niobium telluride (Nb₃Te₄) [P6₃/m], Mo substituting for Nb (Mo_Nb), 1 in 12; BLYP; electronic DOS in a window of about ±0.4 eV centered on the Fermi energy: 0.454 states/eV per atom
niobium tungsten silicide (NbW₃Si₈) [P4/mmm], Sb substituting for Si (Sb_Si) (site 4 of 4), 1 in 32; PET-OMAD-S (machine-learned potential); ΔE_sub: 1.68 eV
cadmium zinc telluride (Cd₃Zn₄Te₇) [R3m]; PBEsol; elastic constant C13: 29.24 GPa; elastic constant C33: 83.48 GPa; elastic constant C44: 16.00 GPa; Poisson's ratio νH in the Hill approximation: 0.321
NbW₂Mo intermetallic [Immm]; PBEsol; lowest zone-center optical phonon frequency (negative if imaginary): 158.9 1/cm
(112̄0) GdZnPO surface [R3̄m], 5.8 Å film; MACE-MPA-0 (machine-learned potential); surface energy γ: 1.05 J/m²
ZrI2, Cl substituting for I (site 1 of 2) in a sheet, 1 in 24; r2SCAN+D3(BJ)-ATM; CBM depth below vacuum: 3.77 eV
(010) La₆NSe₃S₂ surface [C2/m], 12.3 Å film; r2SCAN; calculated VBM–CBM gap: 0.00 eV
AgCuS6 [C2/m], sheet, 1 layer; r2SCAN+D3(BJ); mean nearest-neighbour distance: 2.119 Å; geometric thickness (center to center of the outermost atoms): 5.473 Å; cell parameter a: 3.577 Å; lattice parameter b: 6.718 Å
Ga3Al2SbN3As3 [P31m]; r2SCAN; E_form: -0.07 eV/atom
rubidium gallium iodide (Rb₄GaI₅) [I4], (100) surface plane, 11.2 Å film; SG4; ionization potential: 4.83 eV
Au7Cu2 [P-62m], neutral Cu vacancy, 27-atom cell; HISS (remark: doubtful); electronic DOS in a window of about ±0.4 eV centered on the Fermi energy: 0.249 states/eV per atom
Sn₃S₅Se [P31m], freestanding sheet, 2 layers; r2SCAN+D3(BJ); conduction-band effective mass: 0.38 m₀
TaNb3Mo4 [Pmmm], neutral Nb vacancy (site 1 of 2), 32-atom cell, from the pure elements; r2SCAN; E_f: 4.80 eV
Sc4HfAl2 [R-3m], (0001) surface, 7.3 Å film; r2SCAN; E_vac − EF: 2.83 eV
hafnium telluride (HfTe) [P4/nmm], Bi substituting for Hf (Bi_Hf), 1 in 16; rVV10; ΔE_sub: 1.63 eV
BaIr2O6 [P-31m], neutral O interstitial, 27-atom cell, from the pure elements; HSE06 (remark: doubtful: it includes the strain energy of another functional's geometry); E_f: 1.30 eV
Zr₆AuAg intermetallic [I4/mmm], neutral Zr vacancy (V_Zr) (next to 12 Zr), 32-atom cell, from the pure elements; HSE06 (remark: doubtful: it includes the strain energy of another functional's geometry); E_f: 3.77 eV
AlSeAt [C2/m], Sb substituting for Se (Sb_Se), 1 in 12; rVV10; calculated widest DOS gap near the Fermi level EF: 1.076 eV; calculated ε(lowest unoccupied) − ε(highest occupied): 0.000 eV
BaMg₂Ag₄Zn intermetallic [R3̄m], (112̄0) surface plane, 6.9 Å film; PBEsol; E_vac − EF: 3.40 eV
Ti₂Sn₃S₆Se₄ [C2/m], freestanding sheet, 1 layer; vdW-DF-cx; cleavage energy: 0.32 J/m²
Au₃Ag₂In intermetallic [Pmmn]; r2SCAN; volume: 18.0 Å^3/atom
ordered Nb₂CSi₀.₅Sn₀.₅ [P6̄m2], neutral Si-on-Sn antisite defect (Si_Sn), 32-atom cell, from the pure elements; HSE06 (remark: doubtful: it includes the strain energy of another functional's geometry); E_f: 0.13 eV
RuNi intermetallic [P3m1], (112̄0) surface plane, 5.3 Å film; HISS (remark: doubtful); E_vac − EF: 4.15 eV
Sc2TaBC [C2]; r2SCAN; volume: 15.4 Å^3/atom
InGa2P3 [P2], Ge substituting for P (next to 3 Ga and 1 In), 1 in 12; r2SCAN; calculated widest DOS gap near the Fermi level EF: 1.022 eV; calculated ε(lowest unoccupied) − ε(highest occupied): 0.000 eV
ordered PbS₀.₅Se₀.₅, freestanding sheet; WC; calculated VBM–CBM gap: 1.44 eV
Bi₂TeSeS [C2/m]; r2SCAN; hole effective mass mh* harmonically averaged over directions: 0.317 m₀
Rh₅Pt₇ intermetallic [C2/m], Al substituting for Pt (Al_Pt) (next to 6 Pt and 6 Rh), 1 in 21; PBEsol; electronic DOS in a window of about ±0.4 eV centered on the Fermi energy: 1.432 states/eV per atom
SrAgSbSe₃ [P2₁/m]; r2SCAN; hole effective mass mh* harmonically averaged over directions: 1.277 m₀; polycrystalline shear modulus in the Voigt-Reuss-Hill approximation: 18.16 GPa; VRH Young's modulus: 47.11 GPa; highest phonon frequency at q = 0 for the cell used in the calculation: 175.9 1/cm; Poisson's ratio νH in the Hill approximation: 0.297; polycrystalline longitudinal elastic wave velocity vl: 3.317 km/s
strontium copper fluoride (Sr₂CuF₆) [Cmce], neutral Sr vacancy (V_Sr), 36-atom cell; MS0 (remark: doubtful); M_tot per cell: 2 μ_B
Ti6MnP2 [P-62m]; r2SCAN; cell parameter a: 6.822 Å; c: 3.290 Å; crystal density: 5.060 g/cm³; mean nearest-neighbour distance: 2.513 Å; minimum interatomic distance: 2.387 Å
Sc2CuGa2 [P4/mbm]; LDA (remark: doubtful: it includes the strain energy of another functional's geometry); E_form: -0.53 eV/atom